{"compound": "SiH2(NMe2)2 adsorbed on Ru(0001), with a full layer of H in fcc hollows", "system": "molecularly adsorbed at 0.99 per nm²", "method": "r2SCAN+rVV10", "E_def(surface) [eV]": 0.01, "deformation energy of the adsorbate [eV]": 0.05, "adsorbate-surface interaction energy E_int at the adsorbed geometry [eV]": -0.70, "nonlocal correlation contribution to the adsorption energy (dispersion) [eV]": -0.49}
{"compound": "Ru(acac)3/Mo(110) (bare surface)", "system": "molecularly adsorbed at 0.65 per nm²", "method": "r2SCAN+rVV10", "remark": "partly dissociated, with a bond stretched by over 18%; at best metastable, as a reacted form is lower in r2SCAN+rVV10", "E_def(surface) [eV]": 0.78, "deformation energy of the adsorbate [eV]": 8.29, "adsorbate-surface interaction energy E_int at the adsorbed geometry [eV]": -15.69, "nonlocal correlation contribution to the adsorption energy (dispersion) [eV]": -1.88}
{"compound": "TaCl₅ on Si₀.₅Ge₀.₅(100)-(2×1):Cl, one Cl on every dimer atom", "system": "molecularly adsorbed at 0.82 per nm²", "method": "r2SCAN+rVV10", "remark": "one random arrangement of the alloy", "E_def(surface) [eV]": 0.14, "deformation energy of the adsorbate [eV]": 0.20, "adsorbate-surface interaction energy E_int at the adsorbed geometry [eV]": -0.79, "nonlocal correlation contribution to the adsorption energy (dispersion) [eV]": -0.43, "ΔZPVE upon adsorption [eV]": 0.01, "maximum harmonic frequency of the adsorbate [cm^-1]": 418}
{"compound": "SiH3(NMe2) adsorbed on Si(100)-(2×1), with one Cl on each dimer atom", "system": "coverage 0.85 per nm², intact", "method": "r2SCAN+rVV10", "E_def(surface) [eV]": 0.00, "deformation energy of the adsorbate [eV]": 0.00, "adsorbate-surface interaction energy E_int at the adsorbed geometry [eV]": -0.31, "nonlocal correlation contribution to the adsorption energy (dispersion) [eV]": -0.21}